DFT results

Compound	Symmetry	Functional	Result
AgMnS2	Cm, #8	r2SCAN	states at the Fermi level per eV per atom of its element (Ag 4d) 0.046; states at the Fermi level per eV per atom of its element (Mn 3d) 0.32; states at the Fermi level per eV per atom of its element (S 3p) 0.26
AgPdSe4	P2/m, #10	r2SCAN	states at the Fermi level per eV per atom of its element (Ag 4d) 0.20; states at the Fermi level per eV per atom of its element (Pd 4d) 0.44; states at the Fermi level per eV per atom of its element (Se 4p) 0.45
Ba5Ga3Al2Sn	P-6m2, #187	r2SCAN	states at the Fermi level per eV per atom of its element (Ba 5d) 0.49; states at the Fermi level per eV per atom of its element (Ga 4s) 0.011; states at the Fermi level per eV per atom of its element (Ga 4p) 0.24; states at the Fermi level per eV per atom of its element (Al 3p) 0.38; states at the Fermi level per eV per atom of its element (Sn 5s) 0.012; states at the Fermi level per eV per atom of its element (Sn 5p) 0.21
Hf2Mn	C2/m, #12	r2SCAN	states at the Fermi level per eV per atom of its element (Hf 5d) 0.71; states at the Fermi level per eV per atom of its element (Mn 3d) 0.39
Mo4Fe25	I-43m, #217	r2SCAN	states at the Fermi level per eV per atom of its element (Mo 4d) 1.03; states at the Fermi level per eV per atom of its element (Fe 3d) 0.85
AgAu2	P-3m1, #164	r2SCAN	states at the Fermi level per eV per atom of its element (Ag 4d) 0.045; states at the Fermi level per eV per atom of its element (Au 5d) 0.072
Nb6IrPt	Pm-3, #200	r2SCAN	states at the Fermi level per eV per atom of its element (Nb 4d) 0.94; states at the Fermi level per eV per atom of its element (Ir 5d) 0.35; states at the Fermi level per eV per atom of its element (Pt 5d) 0.59
Sr2Au4In3	Cmce, #64	r2SCAN	states at the Fermi level per eV per atom of its element (Sr 4d) 0.37; states at the Fermi level per eV per atom of its element (Au 5d) 0.060; states at the Fermi level per eV per atom of its element (In 5s) 0.063; states at the Fermi level per eV per atom of its element (In 5p) 0.47
Sc3SnN	Cmmm	r2SCAN	states at the Fermi level per eV per atom of its element (Sc 3d) 0.69; states at the Fermi level per eV per atom of its element (Sn 5s) 0.007; states at the Fermi level per eV per atom of its element (Sn 5p) 0.11; states at the Fermi level per eV per atom of its element (N 2p) 0.034
Ba2BiPtO6	Fm-3m	r2SCAN	states at the Fermi level per eV per atom of its element (Ba 5d) 0.065; states at the Fermi level per eV per atom of its element (Bi 6s) 0.27; states at the Fermi level per eV per atom of its element (Bi 6p) 0.025; states at the Fermi level per eV per atom of its element (Pt 5d) 1.83; states at the Fermi level per eV per atom of its element (O 2p) 0.50
CaNiRhAs2	I-4m2, #119	r2SCAN	states at the Fermi level per eV per atom of its element (Ca 3d) 0.40; states at the Fermi level per eV per atom of its element (Ni 3d) 1.05; states at the Fermi level per eV per atom of its element (Rh 4d) 1.13; states at the Fermi level per eV per atom of its element (As 4s) 0.047; states at the Fermi level per eV per atom of its element (As 4p) 0.43
Fe2Rh	P-3m1, #164	r2SCAN	states at the Fermi level per eV per atom of its element (Fe 3d) 0.19; states at the Fermi level per eV per atom of its element (Rh 4d) 0.12
Ti4Nb4Ru	Fmmm	r2SCAN	states at the Fermi level per eV per atom of its element (Ti 3d) 1.37; states at the Fermi level per eV per atom of its element (Nb 4d) 0.90; states at the Fermi level per eV per atom of its element (Ru 4d) 0.27
Pd2SnBi	Pmmn, #59	r2SCAN	states at the Fermi level per eV per atom of its element (Pd 4d) 0.31; states at the Fermi level per eV per atom of its element (Sn 5s) 0.095; states at the Fermi level per eV per atom of its element (Sn 5p) 0.48; states at the Fermi level per eV per atom of its element (Bi 6s) 0.056; states at the Fermi level per eV per atom of its element (Bi 6p) 0.52
BaAu4Ga4	P42/nmc, #137	r2SCAN	states at the Fermi level per eV per atom of its element (Ba 5d) 0.55; states at the Fermi level per eV per atom of its element (Au 5d) 0.099; states at the Fermi level per eV per atom of its element (Ga 4s) 0.090; states at the Fermi level per eV per atom of its element (Ga 4p) 0.48
K3Ag2PdCl9	P-3m1, #164	r²SCAN+rVV10	states at the Fermi level per eV per atom of its element (Ag 4d) 0.30; states at the Fermi level per eV per atom of its element (Pd 4d) 0.38; states at the Fermi level per eV per atom of its element (Cl 3p) 0.15
LaMg6Cu2	P4/mmm, #123	r2SCAN	states at the Fermi level per eV per atom of its element (La 5d) 1.45; states at the Fermi level per eV per atom of its element (La 4f) 0.11; states at the Fermi level per eV per atom of its element (Cu 3d) 0.10
Ca5Ag2Au	I4/mcm, #140	r2SCAN	states at the Fermi level per eV per atom of its element (Ca 3d) 0.55; states at the Fermi level per eV per atom of its element (Ag 4d) 0.030; states at the Fermi level per eV per atom of its element (Au 5d) 0.043
ordered SrIn0.2Ga0.8	P4/mmm, #123	r2SCAN	states at the Fermi level per eV per atom of its element (Sr 4d) 0.17; states at the Fermi level per eV per atom of its element (In 5s) 0.039; states at the Fermi level per eV per atom of its element (In 5p) 0.24; states at the Fermi level per eV per atom of its element (Ga 4s) 0.015; states at the Fermi level per eV per atom of its element (Ga 4p) 0.24
CaMgPd2	P4/mmm	r2SCAN	states at the Fermi level per eV per atom of its element (Ca 3d) 0.23; states at the Fermi level per eV per atom of its element (Pd 4d) 0.13
BaMgInGa2	I-4m2, #119	r2SCAN	states at the Fermi level per eV per atom of its element (Ba 5d) 0.47; states at the Fermi level per eV per atom of its element (In 5s) 0.039; states at the Fermi level per eV per atom of its element (In 5p) 0.19; states at the Fermi level per eV per atom of its element (Ga 4s) 0.025; states at the Fermi level per eV per atom of its element (Ga 4p) 0.39
Pt2HfAl	P63/mmc, #194	r2SCAN	states at the Fermi level per eV per atom of its element (Hf 5d) 0.62; states at the Fermi level per eV per atom of its element (Pt 5d) 0.16; states at the Fermi level per eV per atom of its element (Al 3p) 0.48
BaCuIn2	Cmcm, #63	r2SCAN	states at the Fermi level per eV per atom of its element (Ba 5d) 0.49; states at the Fermi level per eV per atom of its element (Cu 3d) 0.090; states at the Fermi level per eV per atom of its element (In 5s) 0.053; states at the Fermi level per eV per atom of its element (In 5p) 0.43
Zr4Cu2C	Fd-3m	r2SCAN	states at the Fermi level per eV per atom of its element (Zr 4d) 0.87; states at the Fermi level per eV per atom of its element (Cu 3d) 0.15; states at the Fermi level per eV per atom of its element (C 2p) 0.056